We ran r2SCAN + spin-orbit coupling on mobile holes (h⁺) in SrZr₄As₆O₂₄ (R3̄, No. 148) (remark: The holes are so heavy that they may hop rather than move in bands, which the calculation assumes) and found that its highest power factor over relaxation time (300 K) is 2.8 ×10¹⁰ W/(m K² s), its highest power factor over relaxation time (600 K) is 2.7 ×10¹⁰ W/(m K² s) and its highest power factor over relaxation time (900 K) is 3.2 ×10¹⁰ W/(m K² s).
When electrons in the conduction band of CIPS (InCuP₂S₆) is calculated with r2SCAN + spin-orbit coupling, the highest power factor over relaxation time (with a coefficient of at least 100 microvolt per K, 600 K) is 7.2 ×10¹⁰ W/(m K² s).
We ran r2SCAN + spin-orbit coupling on mobile holes (h⁺) in AlLa₂N₃ (C2/c, No. 15) and found that its highest power factor over relaxation time (600 K) is 27 ×10¹⁰ W/(m K² s) and its highest power factor over relaxation time (900 K) is 33 ×10¹⁰ W/(m K² s).
When mobile holes (h⁺) in Ca₃P₂ (C2/m, No. 12) is calculated with r2SCAN + spin-orbit coupling, the highest power factor over relaxation time (600 K) is 15 ×10¹⁰ W/(m K² s) and the highest power factor over relaxation time (900 K) is 19 ×10¹⁰ W/(m K² s).
We ran r2SCAN + spin-orbit coupling on electrons in the conduction band of Ni₂WC₈N₈ (I4/mcm, No. 140) (remark: The undoped crystal's own electrons and holes change the coefficient by 10 μV/K or more up to 10¹⁸ per cm³ at 900 K, and the second set's often at heavier doping and lower temperature too. Those values hang on the gap, and on giving electrons and holes the same relaxation time. r2SCAN usually makes a gap too narrow) and found that its highest power factor over relaxation time (600 K) is 6.2 ×10¹⁰ W/(m K² s) and its highest power factor over relaxation time (900 K) is 5.8 ×10¹⁰ W/(m K² s).
When electrons in the conduction band of Bi₂TeI (R3̄m, No. 166) is calculated with r2SCAN + spin-orbit coupling (remark: The undoped crystal's own electrons and holes change the coefficient by 10 μV/K or more up to 10²⁰ per cm³ at 300 K, up to 10²⁰ at 600 K and up to 10²⁰ at 900 K, and the second set's often at heavier doping and lower temperature too. Those values hang on the overlap, and on giving electrons and holes the same relaxation time. r2SCAN can close a real gap. HSE06 gives these bands no gap), the highest power factor over relaxation time (300 K) is 2.7 ×10¹⁰ W/(m K² s), the highest power factor over relaxation time (600 K) is 2.8 ×10¹⁰ W/(m K² s) and the highest power factor over relaxation time (900 K) is 5.7 ×10¹⁰ W/(m K² s).
When electrons in the conduction band of BaBOF₃ (P2₁/c, No. 14) is calculated with r2SCAN + spin-orbit coupling, the highest power factor over relaxation time (300 K) is 5.5 ×10¹⁰ W/(m K² s).
We ran HSE06 + spin-orbit coupling on mobile holes (h⁺) in InAsO₃ (R3m, No. 160) and found that its highest power factor over relaxation time (300 K) is 30 ×10¹⁰ W/(m K² s), its highest power factor over relaxation time (600 K) is 40 ×10¹⁰ W/(m K² s) and its highest power factor over relaxation time (900 K) is 40 ×10¹⁰ W/(m K² s).